DFT results

Compound, Symmetry, Theory, Result
AlIn₂N₃, P3m1, LAK, effective mass of electrons 0.14 m0
Hf2ZrVN4, Pmmm, r2SCAN meta-GGA, volume 11 Å^3/atom